Compound; Symmetry; System; Theory; Remark; Result; measured
C6H22Br4N2Sn; P-1; at 4 GPa; rVV10; -; hole effective mass m_h* harmonically averaged over directions 1.901 m_e; -
C2H5N11O2; P-1; -; r2SCAN+D3(BJ)-ATM; doubtful; hole effective mass m_h* harmonically averaged over directions 8.843 m_e; -
titanite-type CaGe2O5; C2/c; +2.4% biaxial strain in the (100) plane, other dimensions held; PBEsol; -; "hole effective mass m_h* harmonically averaged over directions 2.829 m_e; strain energy 12.78 meV/atom; mean in-plane normal stress in the tension-positive convention 7.561 GPa"; -
C20H10I8O4; P-1; -; rVV10; doubtful; hole effective mass m_h* harmonically averaged over directions 1.581 m_e; -
InGaS2; P3m1; -; r2SCAN+D3(BJ); -; "hole effective mass m_h* harmonically averaged over directions 0.403 m_e; Hill-averaged shear modulus G_H 18.85 GPa; isotropic Young's modulus in the Voigt–Reuss–Hill (VRH) scheme 47.50 GPa; C11 96.63 GPa; C12 31.83 GPa"; -
SrSnZr2O6; R3; at 4 GPa; MS-B86bl; -; hole effective mass m_h* harmonically averaged over directions 2.120 m_e; -
BaPbSn2O6; Amm2; -; r2SCAN; doubtful; hole effective mass m_h* harmonically averaged over directions 1.292 m_e; -
SrMg2Te3; P-3m1; -; PBEsol; -; hole effective mass m_h* harmonically averaged over directions 0.280 m_e; -
Zr3SSe5; Cm; -; rev-vdW-DF2; doubtful: the gap is so narrow that the bands may be inverted; hole effective mass m_h* harmonically averaged over directions 0.325 m_e; -
Cs2SiH6; Fm-3m; -; MS2; -; hole effective mass m_h* harmonically averaged over directions 2.179 m_e; -
MgB2GeO6; R-3; applied [1-100]–[0001] shear of +4.5%; TM; -; "hole effective mass m_h* harmonically averaged over directions 1.488 m_e; strain energy 4.303 meV/atom; shearing stress 3.567 GPa"; -
SnSe; P21/m; -; r2SCAN-L; -; hole effective mass m_h* harmonically averaged over directions 0.164 m_e; SnSe (orthorhombic, distorted NaCl, Pnma): hole mass 0.15 m_e